R-niobium pentoxide, (100) face, 19.4 Å thick film
functional: HSE06@PBE
electron affinity: 3.7 eV
experimental value: Nb2O5 (phase not stated): electron affinity 4.25 eV (from conduction band minimum versus vacuum)

H3OCl, S(O) center in a sheet, on 1 of 4 sublattice sites
functional: hybrid DFT (HSE06)
remark: doubtful
electron affinity: 1.8 eV

BiSbSe3 (space group #9), (010) face, 11.2 Å thick film
functional: rSCAN
electron affinity: 4.0 eV

TlGaSeTe (space group R3m), sheet, 2 layers
functional: rev-vdW-DF2
remark: doubtful
electron affinity: 4.2 eV